{"formula": "HfTiCu3", "sg": "P4/nmm", "xc": "PBEsol", "volume [Å³/atom]": 14.3}
{"formula": "Sr4PSbICl", "sg": "P2/m", "xc": "HSE06", "volume [Å³/atom]": 35.9}
{"formula": "Ti2V2C3", "sg": "C2/m", "xc": "PET-OMat-S (machine-learned potential)", "volume [Å³/atom]": 10.9}
{"formula": "Cd3SnTe4", "sg": "Pm-3m", "xc": "r2SCAN", "volume [Å³/atom]": 29.0}
{"formula": "SrScHfPt2", "sg": "I-4m2", "xc": "r2SCAN+SOC", "volume [Å³/atom]": 23.2}
{"formula": "BiGaO3", "sg": "Pmc21", "xc": "MACE-MPA-0+D3(BJ) (machine-learned potential)", "volume [Å³/atom]": 13.2}
{"formula": "PbGeSi16C2", "sg": "Cm", "xc": "PBEsol", "remark": "doubtful: the cells may differ in a second way, such as a distortion that only some of them made, so their differences needn't come from the stated change", "volume [Å³/atom]": 19.1}
{"formula": "Cs2PdH2", "sg": "I4/mmm", "xc": "MACE-MPA-0 (machine-learned potential)", "volume [Å³/atom]": 27.7}
{"formula": "NbIr2", "sg": "I41/amd", "xc": "r2SCAN", "volume [Å³/atom]": 15.3}
{"formula": "SrNiSiN", "sg": "P4/nmm", "xc": "PBEsol", "volume [Å³/atom]": 15.2}
{"formula": "LaInOSe2", "sg": "Aem2", "xc": "PBEsol", "volume [Å³/atom]": 22.4}
{"formula": "Pd3Se4", "sg": "C2/m", "xc": "SevenNet-0 (machine-learned potential)", "volume [Å³/atom]": 19.7}
{"formula": "CsTlTeSe2", "sg": "C2/m", "xc": "MACE-MPA-0+D3(BJ) (machine-learned potential)", "volume [Å³/atom]": 36.6}
{"formula": "TiSnS3Se", "sg": "Cm", "xc": "rVV10", "volume [Å³/atom]": 22.9}
{"formula": "Rh2AgZn3", "sg": "P4/mmm", "xc": "r2SCAN", "volume [Å³/atom]": 14.0}
{"formula": "Y2Au2SiGe", "sg": "Cm", "xc": "HSE06", "volume [Å³/atom]": 20.5}
{"formula": "Cd4AtCl7", "sg": "P1", "xc": "r2SCAN", "volume [Å³/atom]": 33.6}
{"formula": "WCo4Rh4", "sg": "Cm", "xc": "r2SCAN", "volume [Å³/atom]": 12.9}
{"formula": "CdIrSn2", "sg": "Cmcm", "xc": "PET-MAD-S 1.6 (machine-learned potential)", "volume [Å³/atom]": 20.7}
{"formula": "KNaC2", "sg": "Pnma", "xc": "r2SCAN+D3(BJ)-ATM", "volume [Å³/atom]": 18.8}
{"formula": "TaVSi2P2", "sg": "P4mm", "xc": "GAM", "volume [Å³/atom]": 12.9}
{"formula": "In5GaAsPSb4", "sg": "Cm", "xc": "r2SCAN", "volume [Å³/atom]": 31.3}
{"formula": "CuCdHgAlSe4", "sg": "I-4", "xc": "SCAN", "volume [Å³/atom]": 24.9}
{"formula": "VFe8", "sg": "I4/mmm", "xc": "PBEsol", "remark": "doubtful", "volume [Å³/atom]": 11.0}